Simulation summary

Calculations on SrBi2O6 in P-31m (-3% uniaxial strain along [0001]) with PBEsol yield a mean ε_trans of 0.575 %. Experimentally, LaB6 (Pm-3m) has a formation enthalpy of -400.4 kJ/mol (298 K, solution calorimetry in Pt). With LDA, we obtain for LaB6 in #221 a formation energy from the elements of -0.57 eV/atom. With PW91, we obtain for fluorite-type NiSi2 ((001) biaxial strain, ε = +1%) a near-Fermi-level density of states (DOS, window half-width ≈ 0.2 eV) of 0.296 states/eV per atom and an average Fermi velocity of 6.736 10⁵ m/s. With rev-vdW-DF2, we obtain for Ge2SbAsTe5 in P3m1 an a of 4.212 Å, a length of lattice vector c of 16.90 Å, a density of 6.269 g/cm3, an average nearest-neighbor distance ⟨d_NN⟩ of 2.957 Å, a shortest bond length from As to its first coordination sphere of 2.869 Å and a longest As–neighbour distance in the first coordination sphere of 3.047 Å. Calculations on a sheet of MoReSe4 (+1.6% uniaxial strain in its plane, at right angles to a shortest lattice vector, other dimensions held) with LDA yield a near-Fermi-level density of states (DOS, window half-width ≈ 0.2 eV) of 0.505 states/eV per atom. With r2SCAN, we obtain for CoNiAl2 in #4 (uniaxial strain ∥ [100]: -2%) a longest Al–neighbour distance in the first coordination sphere of 2.875 Å and a mean ε_trans of 0.555 %. With r2SCAN, we obtain for MgSnZn2O4 in #12 (pressurized to 8 GPa) a volume per atom of 11.0 Å^3/atom. Calculations on BaBrI in #216 with r2SCAN yield a lowest zone-center optical phonon frequency (negative if imaginary) of 78.58 cm⁻¹. Experiment gives HfB2 (P6/mmm) a shear modulus of 223 GPa (ceramic) and a Young's modulus of 520 GPa (approximate value). Calculations on hexagonal HfB2 with r²SCAN+rVV10 yield a near-Fermi-level density of states (DOS, window half-width ≈ 0.2 eV) of 0.095 states/eV per atom, a Hill shear modulus of 258.7 GPa, a Young's modulus E in the Hill approximation of 585.1 GPa, an elastic stiffness c11 of 633.8 GPa, an elastic stiffness c12 of 63.26 GPa and an elastic stiffness c13 of 129.7 GPa. With PET-OMat-S (machine-learned potential), we obtain for Ta3CP2 in #155 a volume per atom of 14.6 Å^3/atom. With PBE, we obtain for MnP-type NiSi a near-Fermi-level density of states (DOS, window half-width ≈ 0.2 eV) of 0.287 states/eV per atom. With PBEsol, we obtain for B3As2Sb in P3m1 (-1.6% uniaxial strain along [0001]) a strain energy per atom of 3.657 meV per atom and a uniaxial stress (+ tensile, − compressive) of -4.841 GPa. With rSCAN, we obtain for SbGaAs2 in R3m a formation energy from the elements of -0.04 eV/atom. With PBEsol+D3, we obtain for ZnGaAlSe4 in #82 a formation energy from the elements of -0.72 eV/atom. Calculations on Y3Sc2GaN6 in P3m1 with PET-OMAD-S (machine-learned potential) yield a volume per atom of 12.4 Å^3/atom. In experiments on LaP (Fm-3m), a = 6.02 Å (cubic) and the density is 5.22 g/cm³. Calculations on rock-salt LaP in Fm-3m with PBE yield an a of 6.053 Å, a density of 5.087 g/cm3, an average nearest-neighbor distance ⟨d_NN⟩ of 3.027 Å, a shortest bond length from P to its first coordination sphere of 3.027 Å and a longest P–neighbour distance in the first coordination sphere of 3.027 Å. Calculations on In2SeS in P-1 with MACE-MPA-0+D3(BJ) (machine-learned potential) yield a volume per atom of 24.9 Å^3/atom. Calculations on MnFe2Co in #12 (uniaxial strain ∥ [100]: -1.2%) with PBE yield an a of 8.422 Å, a unit cell dimension b of 4.014 Å, a length of lattice vector c of 5.687 Å, a density of 8.256 g/cm3, an average nearest-neighbor distance ⟨d_NN⟩ of 2.432 Å and a shortest bond length from Mn to its first coordination sphere of 2.427 Å. Calculations on MnFeCo6 in P4/mmm (+2.4% biaxial strain in the (100) plane) with PBEsol (remark: doubtful) yield a net spin moment of 1.40 μB per atom. With PBE+U, we obtain for SrMnF5 in #19 an a of 5.298 Å, a unit cell dimension b of 5.609 Å and a length of lattice vector c of 14.37 Å. Calculations on Mg2SiCO6 in #155 with HSE06@PBE yield a theoretical energy band gap of 6.14 eV. Calculations on Ta2Nb3C5 in #71 (uniaxial strain ∥ [100]: -0.75%) with revPBE yield a volume per atom of 11.3 Å^3/atom. Calculations on Ga4PAs2Sb in Amm2 with GFN1-xTB (tight binding) yield a bulk elastic modulus of 59 GPa. With r2SCAN, we obtain for NbMoN2 in #44 ((001) biaxial strain, ε = +1.5%) a near-Fermi-level density of states (DOS, window half-width ≈ 0.2 eV) of 0.363 states/eV per atom, a strain energy per atom of 10.87 meV per atom and a mean in-plane stress (negative in compression) of 10.90 GPa. With RPBE, we obtain for Eu2CdZn in #123 a largest single-site spin moment (m_max) of 6.979 μ_B. Experimentally, Hf2Hg (I4/mmm) has a = 3.345, c = 11.496 Å (MoSi2 type). With PBEsol, we obtain for Hf2Hg in #139 a density of 14.74 g/cm3, an average nearest-neighbor distance ⟨d_NN⟩ of 3.017 Å, an a of 3.292 Å, a length of lattice vector c of 11.59 Å and a mean distance between the mercury site and the 12 closest atoms of 3.109 Å. With PBEsol, we obtain for InGaB2N4 in I-4 (at 10 GPa) a volume per atom of 8.6 Å^3/atom. With PBEsol, we obtain for HfZrZn6 in #107 a density of 8.706 g/cm3, an average nearest-neighbor distance ⟨d_NN⟩ of 2.724 Å, an a of 4.116 Å, a length of lattice vector c of 14.91 Å and a mean distance between the zinc site and the 12 closest atoms of 2.822 Å. With non-SCC DFTB (tight binding), we obtain for SiO2 in #180 ((11-20) biaxial strain, ε = -1.5%) a strain energy per atom of 3.936 meV per atom and a mean in-plane stress (negative in compression) of -3.221 GPa. With PBE+U, we obtain for Pt3NiO4 in R-3 a formation energy from the elements of -0.70 eV/atom. With r2SCAN, we obtain for In5P3As2 in #160 a volume per atom of 26.8 Å^3/atom. Calculations on a 2D slab of MoTeSe with PBE (remark: doubtful) yield an ionisation energy of 4.86 eV.